Relaxed structures from a DFT study of HCHO adsorbed on Ru(0001) precovered with 1.3 PhEt per nm²

They can include metastable forms and reference structures, such as a clean host or a free molecule. Learned potentials proposed many of the starting structures, and made any amorphous part.

A slab (C17H22ORu100), relaxed in rev-vdW-DF2 with the first 50 atoms held:
140
Lattice="13.5531 0 0 -6.7765 11.7373 0 0 0 25" pbc="T T F"
Ru 0 1.565 6
Ru 2.711 1.565 6
Ru 5.421 1.565 6
Ru 8.132 1.565 6
Ru 10.842 1.565 6
Ru -1.355 3.912 6
Ru 1.355 3.912 6
Ru 4.066 3.912 6
Ru 6.777 3.912 6
Ru 9.487 3.912 6
Ru -2.711 6.26 6
Ru 0 6.26 6
Ru 2.711 6.26 6
Ru 5.421 6.26 6
Ru 8.132 6.26 6
Ru -4.066 8.607 6
Ru -1.355 8.607 6
Ru 1.355 8.607 6
Ru 4.066 8.607 6
Ru 6.776 8.607 6
Ru -5.421 10.955 6
Ru -2.711 10.955 6
Ru 0 10.955 6
Ru 2.711 10.955 6
Ru 5.421 10.955 6
Ru 1.355 0.782 8.138
Ru 4.066 0.782 8.138
Ru 6.777 0.782 8.138
Ru 9.487 0.782 8.138
Ru 12.198 0.782 8.138
Ru 0 3.13 8.138
Ru 2.711 3.13 8.138
Ru 5.421 3.13 8.138
Ru 8.132 3.13 8.138
Ru 10.843 3.13 8.138
Ru -1.355 5.477 8.138
Ru 1.355 5.477 8.138
Ru 4.066 5.477 8.138
Ru 6.777 5.477 8.138
Ru 9.487 5.477 8.138
Ru -2.711 7.825 8.138
Ru 0 7.825 8.138
Ru 2.711 7.825 8.138
Ru 5.421 7.825 8.138
Ru 8.132 7.825 8.138
Ru -4.066 10.172 8.138
Ru -1.355 10.172 8.138
Ru 1.355 10.172 8.138
Ru 4.066 10.172 8.138
Ru 6.777 10.172 8.138
Ru -2.71 6.25 10.247
Ru 0 10.958 10.243
Ru 0 1.569 10.263
Ru 2.709 1.567 10.287
Ru 5.42 1.562 10.278
Ru 8.133 1.562 10.278
Ru 10.842 1.567 10.281
Ru -1.35 3.915 10.277
Ru 1.356 3.911 10.268
Ru 4.066 3.913 10.278
Ru 6.777 3.906 10.27
Ru 9.485 3.915 10.281
Ru -0.001 6.254 10.283
Ru 2.719 6.257 10.268
Ru 5.421 6.258 10.268
Ru 8.132 6.263 10.282
Ru -4.061 8.606 10.267
Ru -1.355 8.6 10.276
Ru 1.354 8.601 10.283
Ru 4.068 8.604 10.264
Ru 6.769 8.607 10.259
Ru -5.42 10.948 10.277
Ru -2.709 10.958 10.286
Ru 2.71 10.959 10.282
Ru 5.418 10.952 10.269
Ru 1.37 0.812 12.327
Ru 9.533 0.81 12.349
Ru 12.19 0.829 12.318
Ru 0.007 3.13 12.338
Ru 2.716 3.135 12.341
Ru 10.842 3.098 12.332
Ru 5.405 3.16 12.327
Ru 8.153 3.165 12.326
Ru 6.772 5.431 12.325
Ru 1.369 5.482 12.335
Ru 4.035 5.464 12.332
Ru 0.045 7.794 12.334
Ru 2.715 7.783 12.322
Ru -4.069 10.194 12.331
Ru 4.081 10.185 12.332
Ru 4.017 0.811 12.354
Ru 6.779 0.83 12.407
Ru -1.312 5.442 12.381
Ru 9.474 5.439 12.374
Ru -2.705 7.825 12.383
Ru 5.412 7.787 12.433
Ru 8.115 7.825 12.355
Ru -1.371 10.165 12.354
Ru 1.388 10.156 12.358
Ru 6.754 10.225 12.396
C -2.669 6.23 14.04
C 5.542 0.02 14.429
H -1.748 5.619 14.368
H 9.963 5.622 14.371
O -2.661 7.513 14.42
C 8.033 9.281 14.441
C 1.229 11.729 14.435
C 6.781 0.761 14.547
C 7.772 7.863 14.495
C -0.03 9.589 14.453
C 5.609 9.777 14.461
C 6.967 10.245 14.539
C -1.273 10.311 14.496
C 1.234 10.282 14.5
C 6.385 7.404 14.589
C 5.322 8.354 14.57
H 8.936 0.509 14.722
H 4.621 0.557 14.714
H -0.053 8.528 14.742
H -4.505 9.613 14.705
H 6.782 5.279 14.756
H 4.818 10.48 14.76
H -2.147 9.811 14.916
H 2.097 9.777 14.942
H -6.369 11.248 14.914
H 5.911 2.667 15.01
H 7.683 2.655 15.003
H 8.545 7.242 14.951
H 4.353 8.057 14.981
H 5.103 5.749 15.082
C 6.149 6.059 15.239
C 6.795 2.067 15.307
C 6.473 6.098 16.74
C 6.8 1.845 16.826
H 7.533 6.328 16.92
H 5.902 1.296 17.148
H 7.682 1.263 17.135
H 6.25 5.127 17.206
H 5.867 6.866 17.246
H 6.824 2.804 17.363

A slab (C17H22ORu100), relaxed in rev-vdW-DF2 with the first 50 atoms held:
140
Lattice="13.5531 0 0 -6.7765 11.7373 0 0 0 25" pbc="T T F"
Ru 0 1.565 6
Ru 2.711 1.565 6
Ru 5.421 1.565 6
Ru 8.132 1.565 6
Ru 10.842 1.565 6
Ru -1.355 3.912 6
Ru 1.355 3.912 6
Ru 4.066 3.912 6
Ru 6.777 3.912 6
Ru 9.487 3.912 6
Ru -2.711 6.26 6
Ru 0 6.26 6
Ru 2.711 6.26 6
Ru 5.421 6.26 6
Ru 8.132 6.26 6
Ru -4.066 8.607 6
Ru -1.355 8.607 6
Ru 1.355 8.607 6
Ru 4.066 8.607 6
Ru 6.776 8.607 6
Ru -5.421 10.955 6
Ru -2.711 10.955 6
Ru 0 10.955 6
Ru 2.711 10.955 6
Ru 5.421 10.955 6
Ru 1.355 0.782 8.138
Ru 4.066 0.782 8.138
Ru 6.777 0.782 8.138
Ru 9.487 0.782 8.138
Ru 12.198 0.782 8.138
Ru 0 3.13 8.138
Ru 2.711 3.13 8.138
Ru 5.421 3.13 8.138
Ru 8.132 3.13 8.138
Ru 10.843 3.13 8.138
Ru -1.355 5.477 8.138
Ru 1.355 5.477 8.138
Ru 4.066 5.477 8.138
Ru 6.777 5.477 8.138
Ru 9.487 5.477 8.138
Ru -2.711 7.825 8.138
Ru 0 7.825 8.138
Ru 2.711 7.825 8.138
Ru 5.421 7.825 8.138
Ru 8.132 7.825 8.138
Ru -4.066 10.172 8.138
Ru -1.355 10.172 8.138
Ru 1.355 10.172 8.138
Ru 4.066 10.172 8.138
Ru 6.777 10.172 8.138
Ru -2.71 6.251 10.248
Ru 6.77 8.609 10.239
Ru 0.001 10.959 10.245
Ru 0.001 1.569 10.265
Ru 2.711 1.568 10.284
Ru 5.421 1.563 10.279
Ru 8.134 1.563 10.28
Ru 10.846 1.565 10.285
Ru -1.35 3.912 10.277
Ru 1.356 3.911 10.268
Ru 4.066 3.916 10.283
Ru 6.777 3.912 10.273
Ru 9.487 3.915 10.283
Ru -0.001 6.253 10.281
Ru 2.716 6.258 10.266
Ru 5.426 6.263 10.276
Ru 8.131 6.258 10.277
Ru -4.059 8.607 10.271
Ru -1.356 8.6 10.276
Ru 1.352 8.603 10.284
Ru 4.068 8.609 10.265
Ru -5.416 10.952 10.276
Ru -2.708 10.96 10.287
Ru 2.71 10.959 10.282
Ru 5.421 10.952 10.275
Ru 1.368 0.813 12.328
Ru 9.537 0.803 12.349
Ru 12.195 0.815 12.326
Ru 0.006 3.128 12.339
Ru 2.713 3.131 12.34
Ru 10.842 3.094 12.334
Ru 5.408 3.169 12.331
Ru 8.15 3.173 12.328
Ru 6.77 5.432 12.344
Ru 1.363 5.477 12.333
Ru 4.037 5.453 12.331
Ru 0.04 7.793 12.332
Ru 2.7 7.785 12.319
Ru 8.126 7.82 12.342
Ru -4.07 10.2 12.331
Ru 4.068 10.183 12.343
Ru 4.02 0.812 12.356
Ru 6.78 0.83 12.407
Ru -1.311 5.439 12.381
Ru 9.483 5.435 12.375
Ru -2.704 7.824 12.383
Ru 5.385 7.795 12.409
Ru -1.372 10.163 12.356
Ru 1.382 10.158 12.363
Ru 6.779 10.212 12.373
C -2.64 6.212 14.045
C 5.508 0.039 14.421
H -1.726 5.589 14.371
H 9.988 5.621 14.387
C 6.634 7.217 14.443
O -2.609 7.498 14.417
C 5.41 9.355 14.42
C 1.194 11.733 14.447
C 6.752 0.771 14.549
C 5.369 7.907 14.549
C 7.902 7.916 14.479
C 7.887 9.361 14.461
C -0.08 9.6 14.461
C 6.653 10.092 14.519
C -1.316 10.331 14.499
C 1.19 10.286 14.505
H 8.903 0.506 14.736
H 4.588 0.583 14.7
H 6.642 6.154 14.733
H 4.494 9.901 14.709
H -0.112 8.541 14.75
H -4.745 9.882 14.76
H 8.773 7.43 14.922
H 3.263 7.684 14.918
H -2.201 9.838 14.907
H 6.64 11.104 14.931
H 5.894 2.691 14.98
H 7.663 2.663 15
H 4.181 6.183 15.022
H 2.043 9.777 14.961
C 6.766 2.084 15.297
C 4.221 7.258 15.285
C 6.745 1.885 16.818
C 4.325 7.43 16.805
H 5.843 1.337 17.131
H 4.333 8.495 17.084
H 7.622 1.312 17.154
H 5.251 6.976 17.188
H 6.751 2.854 17.338
H 3.474 6.95 17.31

A slab (C17H22ORu100), relaxed in rev-vdW-DF2 with the first 50 atoms held:
140
Lattice="13.5531 0 0 -6.7765 11.7373 0 0 0 25" pbc="T T F"
Ru 0 1.565 6
Ru 2.711 1.565 6
Ru 5.421 1.565 6
Ru 8.132 1.565 6
Ru 10.842 1.565 6
Ru -1.355 3.912 6
Ru 1.355 3.912 6
Ru 4.066 3.912 6
Ru 6.777 3.912 6
Ru 9.487 3.912 6
Ru -2.711 6.26 6
Ru 0 6.26 6
Ru 2.711 6.26 6
Ru 5.421 6.26 6
Ru 8.132 6.26 6
Ru -4.066 8.607 6
Ru -1.355 8.607 6
Ru 1.355 8.607 6
Ru 4.066 8.607 6
Ru 6.776 8.607 6
Ru -5.421 10.955 6
Ru -2.711 10.955 6
Ru 0 10.955 6
Ru 2.711 10.955 6
Ru 5.421 10.955 6
Ru 1.355 0.782 8.138
Ru 4.066 0.782 8.138
Ru 6.777 0.782 8.138
Ru 9.487 0.782 8.138
Ru 12.198 0.782 8.138
Ru 0 3.13 8.138
Ru 2.711 3.13 8.138
Ru 5.421 3.13 8.138
Ru 8.132 3.13 8.138
Ru 10.843 3.13 8.138
Ru -1.355 5.477 8.138
Ru 1.355 5.477 8.138
Ru 4.066 5.477 8.138
Ru 6.777 5.477 8.138
Ru 9.487 5.477 8.138
Ru -2.711 7.825 8.138
Ru 0 7.825 8.138
Ru 2.711 7.825 8.138
Ru 5.421 7.825 8.138
Ru 8.132 7.825 8.138
Ru -4.066 10.172 8.138
Ru -1.355 10.172 8.138
Ru 1.355 10.172 8.138
Ru 4.066 10.172 8.138
Ru 6.777 10.172 8.138
Ru 1.354 3.914 10.25
Ru 5.419 6.26 10.244
Ru -2.71 10.954 10.245
Ru -0.007 1.574 10.288
Ru 2.704 1.566 10.271
Ru 5.423 1.558 10.29
Ru 8.133 1.562 10.283
Ru 10.841 1.563 10.278
Ru -1.351 3.917 10.263
Ru 4.07 3.912 10.265
Ru 6.773 3.911 10.281
Ru 9.485 3.91 10.267
Ru -0.005 6.25 10.284
Ru -2.707 6.26 10.278
Ru 2.722 6.259 10.286
Ru 8.133 6.263 10.275
Ru -4.056 8.611 10.289
Ru -1.358 8.614 10.275
Ru 1.356 8.61 10.277
Ru 4.065 8.6 10.273
Ru 6.778 8.607 10.261
Ru 5.421 10.949 10.267
Ru -5.427 10.957 10.271
Ru -0.005 10.956 10.284
Ru 2.709 10.954 10.284
Ru 12.198 0.726 12.33
Ru 1.312 0.806 12.341
Ru 9.483 0.769 12.342
Ru 2.654 3.128 12.313
Ru 5.428 3.124 12.338
Ru 8.145 3.102 12.328
Ru 1.352 5.479 12.32
Ru 9.492 5.484 12.318
Ru -2.722 7.784 12.342
Ru 0.04 7.814 12.325
Ru 2.679 7.845 12.346
Ru 8.154 7.817 12.329
Ru 1.406 10.161 12.335
Ru 4.065 10.203 12.333
Ru 6.75 10.194 12.322
Ru 4.056 0.811 12.361
Ru 6.821 0.805 12.358
Ru -0.002 3.086 12.405
Ru 10.851 3.122 12.381
Ru 4.033 5.437 12.419
Ru -1.348 5.501 12.39
Ru 6.81 5.461 12.367
Ru 5.425 7.855 12.368
Ru -1.308 10.138 12.446
Ru -4.094 10.162 12.362
C -1.262 3.548 14.129
H 11.126 3.229 14.211
O -1.09 4.877 14.319
C 5.279 4.788 14.446
C 4.115 6.956 14.429
C -1.373 11.62 14.409
C 4.144 0.603 14.495
C 6.567 5.455 14.515
C 6.594 6.892 14.486
C 5.377 7.662 14.511
C -2.552 9.468 14.459
C -3.836 10.148 14.506
C -3.856 11.584 14.48
C 4.032 5.514 14.557
H -0.051 7.587 14.573
C -1.302 10.181 14.596
H 6.31 0.448 14.691
H 5.263 3.726 14.741
H 3.211 7.527 14.702
H -2.556 8.402 14.735
H 1.994 0.355 14.777
H 7.527 7.389 14.783
H 4.139 1.598 14.947
H -0.815 2.91 14.918
H 7.416 4.914 14.94
H 1.917 5.379 14.931
H 5.389 8.668 14.937
H -4.688 9.617 14.939
H 0.806 10.006 14.948
H 2.767 3.833 14.988
C 2.855 4.899 15.279
C -0.136 9.63 15.399
C -0.073 8.119 15.553
H -0.932 7.711 16.105
H 0.843 7.822 16.085
H -0.189 10.085 16.408
C 2.969 5.027 16.804
H 3.025 6.083 17.107
H 3.874 4.522 17.177
H 2.096 4.577 17.298

A slab (C17H22ORu100), relaxed in rev-vdW-DF2 with the first 50 atoms held:
140
Lattice="13.5531 0 0 -6.7765 11.7373 0 0 0 25" pbc="T T F"
Ru 0 1.565 6
Ru 2.711 1.565 6
Ru 5.421 1.565 6
Ru 8.132 1.565 6
Ru 10.842 1.565 6
Ru -1.355 3.912 6
Ru 1.355 3.912 6
Ru 4.066 3.912 6
Ru 6.777 3.912 6
Ru 9.487 3.912 6
Ru -2.711 6.26 6
Ru 0 6.26 6
Ru 2.711 6.26 6
Ru 5.421 6.26 6
Ru 8.132 6.26 6
Ru -4.066 8.607 6
Ru -1.355 8.607 6
Ru 1.355 8.607 6
Ru 4.066 8.607 6
Ru 6.776 8.607 6
Ru -5.421 10.955 6
Ru -2.711 10.955 6
Ru 0 10.955 6
Ru 2.711 10.955 6
Ru 5.421 10.955 6
Ru 1.355 0.782 8.138
Ru 4.066 0.782 8.138
Ru 6.777 0.782 8.138
Ru 9.487 0.782 8.138
Ru 12.198 0.782 8.138
Ru 0 3.13 8.138
Ru 2.711 3.13 8.138
Ru 5.421 3.13 8.138
Ru 8.132 3.13 8.138
Ru 10.843 3.13 8.138
Ru -1.355 5.477 8.138
Ru 1.355 5.477 8.138
Ru 4.066 5.477 8.138
Ru 6.777 5.477 8.138
Ru 9.487 5.477 8.138
Ru -2.711 7.825 8.138
Ru 0 7.825 8.138
Ru 2.711 7.825 8.138
Ru 5.421 7.825 8.138
Ru 8.132 7.825 8.138
Ru -4.066 10.172 8.138
Ru -1.355 10.172 8.138
Ru 1.355 10.172 8.138
Ru 4.066 10.172 8.138
Ru 6.777 10.172 8.138
Ru 5.422 6.264 10.246
Ru -0.001 1.562 10.278
Ru 2.714 1.563 10.287
Ru 5.42 1.559 10.279
Ru 8.134 1.565 10.281
Ru 10.846 1.563 10.275
Ru -1.355 3.91 10.253
Ru 1.36 3.912 10.272
Ru 4.071 3.902 10.27
Ru 6.772 3.907 10.273
Ru 9.487 3.912 10.263
Ru -0.005 6.248 10.264
Ru -2.71 6.254 10.272
Ru 2.713 6.252 10.281
Ru 8.124 6.263 10.273
Ru -4.07 8.614 10.288
Ru -1.353 8.605 10.285
Ru 1.35 8.617 10.289
Ru 4.074 8.604 10.277
Ru 6.774 8.601 10.273
Ru -5.424 10.956 10.279
Ru -2.709 10.957 10.266
Ru 0.001 10.958 10.259
Ru 2.711 10.958 10.277
Ru 5.423 10.956 10.261
Ru 1.327 0.808 12.333
Ru 9.527 0.799 12.331
Ru 12.202 0.789 12.339
Ru 0.002 3.1 12.326
Ru 2.663 3.141 12.325
Ru 5.415 3.116 12.322
Ru 8.181 3.136 12.322
Ru 10.84 3.135 12.333
Ru 9.514 5.46 12.33
Ru -2.754 7.808 12.318
Ru 8.179 7.84 12.348
Ru 2.73 7.875 12.322
Ru -4.093 10.16 12.324
Ru 1.388 10.172 12.325
Ru 4.058 10.227 12.326
Ru 6.784 10.214 12.325
Ru 6.827 0.812 12.428
Ru 4.057 5.448 12.38
Ru -1.391 5.455 12.398
Ru 1.33 5.492 12.367
Ru 6.799 5.464 12.362
Ru 0.043 7.778 12.353
Ru 5.424 7.886 12.424
Ru -1.344 10.113 12.425
Ru 4.019 0.792 12.455
O 0.587 6.589 14.072
C -0.646 5.948 14.339
C 6.641 7.087 14.433
C 4.182 7.209 14.431
C 6.912 0.001 14.512
C 4.71 1.203 14.539
C 6.175 1.229 14.521
C 5.303 5 14.507
C 6.597 5.64 14.506
C 4.09 5.763 14.522
C -2.008 10.447 14.524
C -0.577 10.463 14.505
C 5.449 7.899 14.561
C -2.78 11.696 14.572
H 7.596 7.568 14.706
H 3.277 7.779 14.706
H 5.253 3.958 14.835
H 7.933 0.008 14.901
H 6.673 2.114 14.927
H -0.491 5.008 14.899
H 3.176 5.327 14.932
H -1.33 6.625 14.882
H -2.503 9.556 14.921
H -0.045 9.585 14.885
H 6.409 9.788 14.916
H -4.689 10.766 14.949
H 4.195 2.069 14.967
H 7.446 5.117 14.952
H 4.644 9.842 14.991
H 2.066 0.792 15.057
C 5.52 9.227 15.275
C -4.107 11.637 15.306
C 5.584 9.068 16.8
C -3.911 11.54 16.825
H 6.474 8.493 17.099
H -3.333 10.643 17.096
H 3.406 0.68 17.21
H 4.696 8.538 17.178
H 5.63 10.05 17.291
H -4.883 11.485 17.338
